DFT results

[HSE06 ΔSCF on r2SCAN+rVV10 geometries] hydroxylated m-HfO2(-111) slab with 2.3 singly coordinated and 2.3 bridge-bonded OH groups per nm² of surface, surface Hf atom (bonded to 6 O, and to F of the adsorbate; 1.9 Å below the adsorbate-free surface's top heavy atom) beside intact adsorbed hexafluoroacetylacetone (enol), 0.76 nm⁻² coverage (remark: its lab check passed, but had no case like this; its calibration, in a metal, may not carry over; at best metastable, as a reacted form is lower; a bond of the surface opens; less sure for a transition metal in a compound): core-level Hf 4f7/2 binding energy (from the vacuum level of the adsorbate-free surface, calibrated to one measured line) = 21.55 eV